Simulation summary

| Formula | Symmetry | System | Method | Electron affinity (EA) [eV] |
|---|---|---|---|---|
| BaRuO₄F | #2 | (001) surface plane, terminated by 2 O, with Ru beneath, from the bulk band edges | HSE06 hybrid DFT | 4.94 |
| Na₂Zn₂O₃ | #14 | (102̄) surface plane, Na-terminated, with Zn beneath, from the bulk band edges | HSE06 hybrid DFT | 1.82 |
| CaTiF₅ | #15 | (001) surface plane, terminated by a half layer of CaF, with F beneath, from the bulk band edges | r2SCAN+U | 3.83 |
| Th2N2Te | I4/mmm | (001) surface, ending in half a plane of Te over Th, from the bulk band edges | HSE06 hybrid DFT | 3.84 |
| Y2Si4CN6 | P21/c | (011) surface, ending in Y (out of YN) over N (out of YN) and SiC, from the bulk band edges | HSE06 hybrid DFT | 0.50 |
| BaMgNiF₆ | #163 | (101̄2) surface plane, terminated by 4 F, with MgNi beneath, from the bulk band edges | HSE06 hybrid DFT | 1.53 |
| Ca4As2S | I-42d | (100) surface, ending in half a plane of S over 2 Ca, from the bulk band edges | HSE06 hybrid DFT | 1.63 |
| Tl₂CdSnTe₄ | #121 | (110) surface plane, terminated by a half layer of Tl, with Te beneath, from the bulk band edges | r2SCAN+rVV10 | 3.83 |
| ordered Cd₀.₅Zn₀.₅Se₀.₅S₀.₅ | #156 | (101̄2) surface plane, terminated by a half layer of S, with Cd beneath, from the bulk band edges | r2SCAN meta-GGA | 5.07 |
| AsTeS3 | P21/c | (011) surface, ending in S over Te, from the bulk band edges | HSE06 hybrid DFT | 4.87 |
| ordered ZnTe₀.₂₅Se₀.₇₅ | #215 | (110) surface plane, Zn₂Se₂-terminated, with Zn₂TeSe beneath, from the bulk band edges | r2SCAN+rVV10 | 4.14 |
| Ca6MnN5 | P63/mcm | (10-11) surface, ending in Ca over N, N, Ca, Ca and Ca, from the bulk band edges | r2SCAN meta-GGA | 1.35 |
| orthorhombic chromium vanadate | #63 | (010) surface plane, terminated by a half layer of Cr, with 2 O beneath, from the bulk band edges | HSE06 hybrid DFT | 5.22 |
| Mg₃Ta₆O₁₁ | #164 | (011̄1) surface plane, Ta₄O₅-terminated, with Mg beneath, from the bulk band edges | r2SCAN meta-GGA | 2.77 |
| CrTa₂O₆ | #136 | (110) surface plane, terminated by 3 O, with Cr₂Ta₄O₆ beneath, from the bulk band edges | r2SCAN meta-GGA | 4.28 |
| Ca₃Mo₂O₇ | #9 | (100) surface plane, O-terminated, with Ca beneath, from the bulk band edges | r2SCAN+U | 1.60 |
| Ba₂Ti₆O₁₃ | #12 | (201̄) surface plane, O-terminated, with O and Ba beneath, from the bulk band edges | r2SCAN+U | 2.48 |
| CaNbF₆ | #12 | (100) surface plane, F-terminated, with CaNbF₄ beneath, from the bulk band edges | r2SCAN meta-GGA | 3.91 |
| Sr₆Te₃SeS₂ | #12 | (131) surface plane, Sr₆Te₃SeS₂-terminated, with Sr₆Te₃SeS₂ beneath, from the bulk band edges | r2SCAN+rVV10 | 2.42 |
| Ag₂HgSnS₄ | #121 | (001) surface plane, terminated by a half layer of Ag, with 2 S beneath, from the bulk band edges | HSE06 hybrid DFT | 4.76 |
| antiperovskite Ca3SnO | Pm-3m | (210) surface, ending in half a plane of CaSn over Ca2O, from the bulk band edges | r2SCAN meta-GGA | 2.76 |
| spinel cobalt chromite | - | (111) surface plane, terminated by a half layer of Cr, with Co beneath, from the bulk band edges | r2SCAN+U | 1.77 |
| lanthanum oxytelluride | #139 | (101) surface plane, La-terminated, with O beneath, from the bulk band edges | r2SCAN meta-GGA | 0.40 |
| europium aluminum borate | #5 | (110) surface plane, O-terminated, with O and Al beneath, from the bulk band edges | HSE06 hybrid DFT | 6.63 |
| wurtz-stannite Cu₂HgSiSe₄ | - | (110) surface plane, HgSe-terminated, with CuSe beneath, from the bulk band edges | HSE06 hybrid DFT | 4.28 |
| Ca₂ScTaO₆ | #11 | (010) surface plane, terminated by 2 O, with ScTa beneath, from the bulk band edges | r2SCAN meta-GGA | 2.46 |
| SrCaMgSbP | #36 | (100) surface plane, SrCaMgSbP-terminated, with SrCaMgSbP beneath, from the bulk band edges | r2SCAN+rVV10 | 2.64 |
| yttrium oxynitrate | #54 | (010) surface plane, O-terminated, with N beneath, from the bulk band edges | r2SCAN+rVV10 | 5.01 |
| SrP2 | P21/c | (11-1) surface, ending in P over P, Sr and P, from the bulk band edges | HSE06 hybrid DFT | 2.54 |
| SrCu₄S₃ | #63 | (001) surface plane, Cu-terminated, with S beneath, from the bulk band edges | HSE06 hybrid DFT | 4.88 |
| Gd₂W₄O₁₅ | #14 | (010) surface plane, terminated by a half layer of O, with O, O, W, O, a half layer of O and W beneath, from the bulk band edges | HSE06 hybrid DFT | 4.55 |
| GeSi3 | P-4m2 | (100) surface, ending in 2 Si over GeSi, from the bulk band edges | HSE06 hybrid DFT | 4.49 |